RuAu<sub>2</sub>O<sub>5</sub> (ruthenium gold oxide) in I4mm, in the unit cell of RuCu<sub>2</sub>O<sub>5</sub> by rev-vdW-DF2 => DOS within ~0.2 eV of E<sub>F</sub> 0.409 states/eV per atom